Simulation summary

DFT-r2SCAN run on LiO8U3 (#38) finished: net magnetic moment μ = 0.00 μ_B/atom